First-principles data

* amorphous tin magnesium gallium oxide (Mg/(Sn+Mg+Ga) = 0.26, Ga/(Sn+Mg+Ga) = 0.2): r2SCAN+rVV10 (remark: a learned potential made the glass; this method failed its lab check; its conductivities tend to be low) Allen–Feldman κ at 100 K 0.446 W m-1 K-1, Allen–Feldman κ at 150 K 0.612 W m-1 K-1, Allen–Feldman κ at 200 K 0.729 W m-1 K-1, Allen–Feldman κ at 250 K 0.810 W m-1 K-1, Allen–Feldman κ at 400 K 0.938 W m-1 K-1, Allen–Feldman κ at 500 K 0.977 W m-1 K-1
* amorphous C57Si24B13H6 at 2.002 g/cm³: r2SCAN+rVV10 (remark: a learned potential made the glass) pressure P -3.1 GPa
* amorphous Al94Mg6 oxynitride with 50% N: r2SCAN+rVV10 (remark: a learned potential made the glass) mean Born charge of Al 2.60 e, mean Born charge of Mg 1.99 e, mean Born charge of N -2.33 e, mean Born charge of O -2.03 e
* amorphous tin gallium magnesium oxide (Ga/(Sn+Ga+Mg) = 0.27, Mg/(Sn+Ga+Mg) = 0.09): r2SCAN+rVV10 (remark: a learned potential made the glass; this method failed its lab check; its conductivities tend to be low) AF thermal conductivity at room temperature 0.825 W m-1 K-1, coefficient of thermal diffusivity at room temperature 0.330 mm²/s
* a-S-Sb-Se-Ge (26 at.% Sb, 13 at.% Se and 12 at.% Ge, balance S): r2SCAN+rVV10 (remark: a learned potential made the glass; its conductivities tend to be high) Cahill-Watson-Pohl minimum thermal conductivity at room temperature 0.30 W m-1 K-1, Cahill-Pohl minimum thermal conductivity at high temperature 0.31 W m-1 K-1, longitudinal acoustic (LA) sound velocity vLA 2.45 km/s, transverse sound velocity vt 1.35 km/s
* a-HfZrMgSrON (16.7 at.% Hf, 12.4 at.% Zr, 4.4 at.% Mg, 2.9 at.% Sr, 59.8 at.% O and 3.8 at.% N): r2SCAN+rVV10 (remark: a learned potential made the glass) electronic dielectric constant 4.49, static dielectric constant 21.9
* a-S-Sb-Ge (33 at.% Sb and 17 at.% Ge, balance S): r2SCAN+rVV10 (remark: a learned potential made the glass; this method failed its lab check; its conductivities tend to be low) AF thermal conductivity at room temperature 0.165 W m-1 K-1, coefficient of thermal diffusivity at room temperature 0.119 mm²/s
* a-SiZrON (29.5 at.% Si, 9.8 at.% Zr, 24.9 at.% O and 35.8 at.% N): r2SCAN+rVV10 (remark: a learned potential made the glass) isochoric specific heat capacity from harmonic phonons at 100 K 0.184 J g⁻¹ K⁻¹, isochoric specific heat capacity from harmonic phonons at 150 K 0.307 J g⁻¹ K⁻¹, isochoric specific heat capacity from harmonic phonons at 200 K 0.414 J g⁻¹ K⁻¹, isochoric specific heat capacity from harmonic phonons at 250 K 0.505 J g⁻¹ K⁻¹, isochoric specific heat capacity from harmonic phonons at room temperature 0.580 J g⁻¹ K⁻¹, isochoric specific heat capacity from harmonic phonons at 400 K 0.690 J g⁻¹ K⁻¹
* amorphous As2Se3, holes trapped by the film itself, mean over sites: HSE06 (remark: this method missed its lab check; a learned potential made the glass) vertical CTL (+2 → +1) vs. VBM 1.11 eV, vertical CTL (+2 → +1) depth from the CBM 0.81 eV, vertical CTL (+1 → 0) vs. VBM 0.68 eV, vertical CTL (+1 → 0) depth from the CBM 1.22 eV
* amorphous silicon boron oxide (B/(Si+B) = 0.33): r2SCAN (remark: a learned potential made the glass) static dielectric constant 3.592
* amorphous Ta74Ge17Ti9 oxide: r2SCAN+rVV10 (remark: a learned potential made the glass) Cahill-Watson-Pohl minimum thermal conductivity at room temperature 0.77 W m-1 K-1, Cahill-Pohl minimum thermal conductivity at high temperature 0.83 W m-1 K-1, longitudinal acoustic (LA) sound velocity vLA 4.11 km/s, transverse sound velocity vt 2.27 km/s
* a-HZO (Zr:Hf = 87:13): r2SCAN+rVV10 (remark: a learned potential made the glass) volumetric mass density 6.072 g cm⁻³, Young's modulus (Y) 135.444 GPa, cation coordination number (mean) 6.575, average nearest-neighbor bond length 2.134 angstrom, energy of formation from the elements -3.661 eV/atom
* a-GeO2, hydrogen interstitial: HSE06 (remark: this method failed its lab check; a learned potential made the glass) standard deviation of the (+1/0) charge transition level above the VBM across sites 0.07 eV, standard deviation of the (0/-1) charge transition level above the VBM across sites 0.20 eV, standard deviation of the (+1/-1) charge transition level above the VBM across sites 0.10 eV
* amorphous titanium lanthanum hafnium oxide (La/(Ti+La+Hf) = 0.36, Hf/(Ti+La+Hf) = 0.27): r2SCAN+rVV10 (remark: a learned potential made the glass) electronic dielectric constant 4.50, static dielectric constant 24.2
* amorphous aluminum hafnium silicon lanthanum oxide (Hf/(Al+Hf+Si+La) = 0.28, Si/(Al+Hf+Si+La) = 0.2, La/(Al+Hf+Si+La) = 0.06): r2SCAN with HSE06's shift (remark: a learned potential made the glass) calculated Tauc optical gap 6.042 eV, refractive index at 633 nm 1.789
* amorphous lanthanum titanium aluminum oxide (Ti/(La+Ti+Al) = 0.32, Al/(La+Ti+Al) = 0.17): r2SCAN+rVV10 (remark: a learned potential made the glass) volumetric mass density 5.223 g cm⁻³, Young's modulus (Y) 89.651 GPa, cation coordination number (mean) 6.192, average nearest-neighbor bond length 2.265 angstrom, energy of formation from the elements -3.565 eV/atom
* amorphous aluminum hafnium zirconium oxide (Hf/(Al+Hf+Zr) = 0.35, Zr/(Al+Hf+Zr) = 0.3): r2SCAN+rVV10 (remark: a learned potential made the glass; this method failed its lab check; its conductivities tend to be low) Allen–Feldman κ at 600 K 1.11 W m-1 K-1
* a-SiZrON (39.1 at.% Si, 2.1 at.% Zr, 11.8 at.% O and 47.1 at.% N): r2SCAN with HSE06's shift (remark: a learned potential made the glass) calculated Tauc optical gap 3.773 eV, refractive index at 633 nm 1.997
* a-Se-Si-As (11 at.% Si and 6 at.% As, balance Se): r2SCAN+rVV10 (remark: a learned potential made the glass; its conductivities tend to be high) Cahill-Watson-Pohl minimum thermal conductivity at room temperature 0.23 W m-1 K-1, Cahill-Pohl minimum thermal conductivity at high temperature 0.24 W m-1 K-1, longitudinal acoustic (LA) sound velocity vLA 2.03 km/s, transverse sound velocity vt 1.08 km/s
* amorphous Sb50Se50: r2SCAN with HSE06's shift (remark: a learned potential made the glass) refractive index at 1550 nm 3.884
* an amorphous solid of 80.0% TeO2, 15.0% Li2O, 5.0% TiO2 by moles: r2SCAN+rVV10 (remark: a learned potential made the glass) mean Born charge of Li 1.15 e, mean Born charge of O -2.09 e, mean Born charge of Te 4.08 e, mean Born charge of Ti 5.12 e
* amorphous Ge23Sb23Te54: r2SCAN+rVV10 (remark: a learned potential made the glass; this method failed its lab check; its conductivities tend to be low) AF thermal conductivity at room temperature 0.168 W m-1 K-1, coefficient of thermal diffusivity at room temperature 0.137 mm²/s
* amorphous Mo65Ir35: r2SCAN (remark: a learned potential made the glass) volumetric mass density 13.803 g cm⁻³, ⟨CN⟩ 12.466, average nearest-neighbor bond length 2.819 angstrom, energy of formation from the elements 0.047 eV/atom
* amorphous titanium lead oxide (Pb/(Ti+Pb) = 0.4): r2SCAN+rVV10 (remark: a learned potential made the glass) isochoric specific heat capacity from harmonic phonons at 500 K 0.426 J g⁻¹ K⁻¹, isochoric specific heat capacity from harmonic phonons at 600 K 0.439 J g⁻¹ K⁻¹
* Fe-B-P amorphous alloy (26 at.% B and 7 at.% P, balance Fe): r2SCAN (remark: a learned potential made the glass) density d 7.00 g cm⁻³
* a-HfZrSiON (20.1 at.% Hf, 9.5 at.% Zr, 5.6 at.% Si, 53.1 at.% O and 11.7 at.% N): r2SCAN (remark: a learned potential made the glass) static dielectric constant 19.405
* a-Al-B-O (cation ratio Al:B = 74:26): r2SCAN+rVV10 (remark: a learned potential made the glass) density d 2.93 g cm⁻³
* Fe-B-P amorphous alloy (19 at.% B and 10 at.% P, balance Fe): r2SCAN (remark: a learned potential made the glass) density d 7.03 g cm⁻³
* a-Si3N4, vanadium-for-silicon substitution: HSE06 (remark: this method missed its lab check in oxides; a learned potential made the glass; only 3 of 6 sites gave a value) trap level σ over sites (vertical transition 0 → +1, energies from Ev) 0.54 eV
* a-ZTO (Sn:Zn = 76:24): r2SCAN+rVV10 (remark: a learned potential made the glass; this method failed its lab check; its conductivities tend to be low) Allen–Feldman κ at 100 K 0.441 W m-1 K-1, Allen–Feldman κ at 150 K 0.589 W m-1 K-1, Allen–Feldman κ at 200 K 0.692 W m-1 K-1, Allen–Feldman κ at 250 K 0.764 W m-1 K-1, Allen–Feldman κ at 400 K 0.876 W m-1 K-1, Allen–Feldman κ at 500 K 0.909 W m-1 K-1
* amorphous germanium zirconium tantalum oxide (Zr/(Ge+Zr+Ta) = 0.22, Ta/(Ge+Zr+Ta) = 0.11): r2SCAN+rVV10 (remark: a learned potential made the glass) volumetric mass density 4.532 g cm⁻³, Young's modulus (Y) 64.682 GPa, cation coordination number (mean) 4.640, average nearest-neighbor bond length 1.869 angstrom, energy of formation from the elements -2.281 eV/atom
* a-ITZO (In:Sn:Zn = 38:36:26): r2SCAN+rVV10 (remark: a learned potential made the glass) isochoric specific heat capacity from harmonic phonons at 100 K 0.174 J g⁻¹ K⁻¹, isochoric specific heat capacity from harmonic phonons at 150 K 0.252 J g⁻¹ K⁻¹, isochoric specific heat capacity from harmonic phonons at 200 K 0.312 J g⁻¹ K⁻¹, isochoric specific heat capacity from harmonic phonons at 250 K 0.356 J g⁻¹ K⁻¹, isochoric specific heat capacity from harmonic phonons at room temperature 0.388 J g⁻¹ K⁻¹, isochoric specific heat capacity from harmonic phonons at 400 K 0.427 J g⁻¹ K⁻¹